* surface-hydroxylated m-HfO2(001) having 7.6 bridging hydroxyls (OH) per nm² and then taking up 7.6 HCl/nm², removal of one surface atom as HfCl4(g), 1.05 nm² cell: r2SCAN+rVV10 (remark: not checked against measurements; an upper bound) removal energy (at the easiest site found, with any ligands taken from the surface) 4.17 eV
* AlN(10-10), with one NH2 on each top Al and one H on each top N, after adsorbing 6.5 HCl per nm², removal of one surface atom as NH3(g), 0.93 nm² cell: r2SCAN+rVV10 (remark: not checked against measurements; an upper bound) removal energy (at the easiest site found, with any ligands taken from the surface) 0.83 eV